Simulation summary

r2SCAN+U predicts that the thallium mercury uranium iodide TlHg2UI6 (R-3, rhombohedral) has a U–I nearest-neighbor distance of 2.93 angstrom and a Tl–Hg nearest-neighbor distance of 3.43 angstrom.
r2SCAN+rVV10 gives the strontium tin arsenide Sr2SnAs2 (P4/mbm, tetragonal) a shortest As–As distance of 2.63 angstrom, a Sn–As nearest-neighbor distance of 3.13 angstrom and a Sr–As nearest-neighbor distance of 3.17 angstrom.
DFT (r2SCAN) gives the Mg-Rh-In compound Mg4Rh2In3 (C2/m, monoclinic) a Mg–Rh nearest-neighbor distance of 2.70 angstrom and a Rh–In nearest-neighbor distance of 2.76 angstrom.
DFT (r2SCAN) gives the Y-Pt-Ga-Sn compound Y2Pt4GaSn3 (P-4m2, tetragonal) a Pt–Sn nearest-neighbor distance of 2.56 angstrom, a Pt–Ga nearest-neighbor distance of 2.60 angstrom and an Y–Pt nearest-neighbor distance of 3.35 angstrom.
DFT (r2SCAN) predicts that the magnesium ruthenium silicide MgRuSi (Pnma, orthorhombic) has a Ru–Si nearest-neighbor distance of 2.37 angstrom and a Mg–Si nearest-neighbor distance of 2.76 angstrom.
r2SCAN+rVV10 predicts that C10H18O4S2 (P2_1/c, monoclinic) has a C–H nearest-neighbor distance of 1.09 angstrom, a shortest C–C distance of 1.21 angstrom and an O–S nearest-neighbor distance of 1.44 angstrom.
DFT (r2SCAN) gives the Cu-Zn-In compound Cu8ZnIn2 (Immm, orthorhombic) a Cu–Zn nearest-neighbor distance of 2.49 angstrom, a shortest Cu–Cu distance of 2.50 angstrom and a Cu–In nearest-neighbor distance of 2.67 angstrom.
r2SCAN+rVV10 predicts that the francium mercury chloride FrHg5Cl11 (C2/m, monoclinic) has a Hg–Cl nearest-neighbor distance of 2.32 angstrom and a Fr–Cl nearest-neighbor distance of 3.35 angstrom.